At the r²SCAN level, Co4 Nb4 Si7 [I4/mmm] shows a mean on-site interatomic force constant (IFC) for Nb of 214 N/m, a mean on-site interatomic force constant (IFC) for Co of 224 N/m and a mean on-site interatomic force constant (IFC) for Si of 197 N/m.
At the r²SCAN level, FeSi-type osmium monosilicide [P213] shows an optical permittivity ε_opt of 21.0, a phonon contribution to the static permittivity of 12.0, a refractive index n of 4.58, a birefringence of 0.000, an optical reflectivity at photon energies below Eg of 0.412 and an optical polarizability of 5.59 Å³ per formula unit.
According to r²SCAN, BaLu2O4 [Cmcm] (at 300 K) has a median heat-carrier MFP of 27 nm, a median speed of heat-carrying phonons of 2.4 km s⁻¹ and a median τ of heat-carrying phonons of 10 ps.
At the r²SCAN and r²SCAN+rVV10 level, Al2 Mg1 Te4 [I-42m] shows a largest linear electro-optic coefficient of 2.02 pm/V, a maximum n³r of 32.8 pm/V and a highest n³r normalized by the relative permittivity in the field direction of 3.89 pm/V.
According to r²SCAN, MgZn4Se5 [P3m1] (remark: signs depend on the cell's orientation) has a Pockels coefficient r33 of 1.91 pm/V, a Pockels coefficient r13 of -1.05 pm/V, a Pockels coefficient r51 of -0.91 pm/V and a Pockels coefficient r22 of 0.46 pm/V.
At the r²SCAN level, As2 Ir2 La1 [P4/nmm] (remark: without LO-TO splitting) shows a highest Γ-point phonon frequency of 263 cm⁻¹.
According to r²SCAN, Ag1 Hf1 S4 Sc1 [Imma] has an electron polaron coupling constant α of 0.986, a polaron binding energy E_pol (electron) of 35 meV, an e⁻ polaron eff. mass of 0.44 m_e, a hole–LO-phonon Fröhlich coupling αh of 1.19, a binding energy of the hole polaron of 43 meV and a polaron-renormalized hole effective mass of 0.62 m_e.
According to r²SCAN + SOC, electron carriers in Al1 Pt1 Ta1 [F-43m] (remark: The undoped crystal's own electrons and holes change the coefficient by 10 μV/K or more up to 10¹⁹ per cm³ at 900 K, and the second set's often at heavier doping and lower temperature too. Those values hang on the gap, and on giving electrons and holes the same relaxation time. HSE06 gives these bands a gap of 1.12 eV) has a S at carrier concentration 1e+18 cm⁻³ and T = 900 K of -210 μV K⁻¹, a S at carrier concentration 1e+19 cm⁻³ and T = 900 K of -357 μV K⁻¹, a S at carrier concentration 1e+20 cm⁻³ and T = 900 K of -193 μV K⁻¹ and a S at carrier concentration 1e+21 cm⁻³ and T = 900 K of -72 μV K⁻¹.
According to r²SCAN + SOC, Bi1 K1 P2 S6 [P21] has an intrinsic thermopower along the most conductive direction at 900 K of -668 μV K⁻¹, an undoped Seebeck coefficient along the second-best conducting direction at 900 K of -108 μV K⁻¹ and a 900 K undoped thermopower along the axis of third-highest σ of 873 μV K⁻¹.
At the r²SCAN + SOC level, electron carriers in alpha-dibismuth trimolybdenum dodecaoxide shows a S at carrier concentration 1e+18 cm⁻³ and T = 600 K of -714 μV K⁻¹, a S at carrier concentration 1e+19 cm⁻³ and T = 600 K of -516 μV K⁻¹, a S at carrier concentration 1e+20 cm⁻³ and T = 600 K of -319 μV K⁻¹ and a S at carrier concentration 1e+21 cm⁻³ and T = 600 K of -132 μV K⁻¹.
According to HSE06 + SOC, LaInS3 [Pnma] has a ni at 900 K of 2.9e+15 cm^-3.
According to r²SCAN, In1 Pt1 Tm1 [P-62m] has a plasma energy ħω_p along a of 3.2 eV and a plasma frequency ωp along c of 5.3 eV.
According to HSE06 + SOC, Ca4SbAsO [I4mm] has a ni at 900 K of 9.7e+14 cm^-3.
According to HSE06 + SOC, electron carriers in alpha-anhydrous beryllium sulfate has a peak thermoelectric power factor per relaxation time at 300 K of 3.2 ×10¹⁰ W/(m K² s), a peak thermoelectric power factor per relaxation time at 600 K of 8.8 ×10¹⁰ W/(m K² s) and a peak thermoelectric power factor per relaxation time at 900 K of 16 ×10¹⁰ W/(m K² s).
According to r²SCAN, CdGeN2 [Pna21] (at 600 K) has an ω at 50% κph accumulation of 50 cm⁻¹ and an ω at 90% κph accumulation of 108 cm⁻¹.
According to r²SCAN+rVV10, Ga2 S1 Se1 Te1 [Cc] has a mean on-site interatomic force constant (IFC) for Ga of 154 N/m, a mean on-site interatomic force constant (IFC) for Te of 128 N/m, a mean on-site interatomic force constant (IFC) for Se of 126 N/m and a mean on-site interatomic force constant (IFC) for S of 134 N/m.